{"formula": "orthorhombic MgPtGa4", "sg": "Cmcm", "xc": "r2SCAN+rVV10", "volume [Å³ per atom]": 17}
{"formula": "CaGaGeH", "sg": "P3m1", "case": "temperature: 300, grain: 20, mass of: Ca, mass: 87.6", "xc": "Boltzmann equation in r2SCAN+rVV10, with Ca's mass set to 87.6", "share of the lattice thermal conductivity that is tunnelling between modes at 300 K by the Boltzmann equation in r2SCAN, with one element's mass changed [%]": 1.16, "share of the heat-carrying phonons' scattering that is by four-phonon collisions at 300 K by the Boltzmann equation in r2SCAN, with one element's mass changed [%]": 13.3, "free path beyond which half of the heat is carried at 300 K by the Boltzmann equation in r2SCAN, with one element's mass changed [nm]": 20.9, "lattice thermal conductivity along a at 300 K by the Boltzmann equation in r2SCAN, with one element's mass changed [W/(m K)]": 7.47, "lattice thermal conductivity along b at 300 K by the Boltzmann equation in r2SCAN, with one element's mass changed [W/(m K)]": 7.47, "lattice thermal conductivity along c at 300 K by the Boltzmann equation in r2SCAN, with one element's mass changed [W/(m K)]": 5.29}
{"formula": "monoclinic CuC2NH5I", "sg": "C2/c", "xc": "HSE06+D3", "magnetic moment [μB per atom]": 0.0}
{"formula": "FeCo4Ga", "sg": "C2/m", "case": "(20-1) surface", "xc": "r2SCAN", "surface energy [J/m²]": 2.2}
{"formula": "tetragonal CuAl3As2Se2", "sg": "P-4m2", "xc": "HSE06, on the structure from r2SCAN+rVV10", "electronic permittivity in HSE06": 7.19}
{"formula": "orthorhombic TaNiB2", "sg": "Pnma", "case": "(101)-oriented surface, spin-unpolarized", "xc": "r2SCAN", "work function [eV]": 4.5}
{"formula": "Hg3CdTe4", "sg": "P-43m", "xc": "HSE06", "calculated least direct gap [eV]": 0.33}
{"formula": "KNi2In9", "sg": "P6/mmm", "xc": "r2SCAN", "density [g/cm³]": 6.88, "energy above competing phases [meV/atom]": 11, "cohesive energy [eV/atom]": 2.84, "states at Fermi level [per eV per atom]": 0.30}
{"formula": "monoclinic Sr3La(CN2)2F5", "sg": "Cm", "case": "(22-1)-oriented surface", "xc": "r2SCAN+rVV10", "surface energy [J/m²]": 0.9}
{"formula": "orthorhombic Cd2ZnO3", "sg": "Imm2", "case": "(132)-oriented surface", "xc": "r2SCAN", "surface energy [J/m²]": 0.9}
{"formula": "cubic In3AlP4", "sg": "P-43m", "case": "temperature: 300, grain: 2", "xc": "HSE06", "lattice thermal conductivity along c at 300 K by the Boltzmann equation in HSE06 [W/(m K)]": 40.85}
{"formula": "magnesium metasilicate post-perovskite", "sg": "Cmcm", "expt.": "MgSiO3 (phase not stated): density = 3.192 g/cm³ (298 K, monoclinic crystals)", "xc": "r2SCAN", "density [g/cm³]": 4.10, "energy above competing phases [meV/atom]": 246, "cohesive energy [eV/atom]": 5.80}